First-principles data

RPBE on r2SCAN geometries run on W2C (P-31m), Mo incorporated on the W sublattice (MoW), element-rich limits at μ_i = μ_i(pure element) or where a vacancy formation energy reaches zero, other compounds neglected (remark: not checked against measurements) finished: E_sol(Mo), W-rich, μ_Mo = E_bulk(Mo) = -0.25 eV, E_sol(Mo), C-rich, μ_Mo = E_bulk(Mo) = -0.31 eV
optB86b-vdW on r2SCAN geometries run on CuAl2 (I4/mcm), Ni incorporated on the Al sublattice (NiAl), element-rich limits at μ_i = μ_i(pure element) or where a vacancy formation energy reaches zero, other compounds neglected (remark: not checked against measurements) finished: E_sol(Ni), Cu-rich, μ_Ni = E_bulk(Ni) = 0.06 eV, E_sol(Ni), Al-rich, μ_Ni = E_bulk(Ni) = 0.30 eV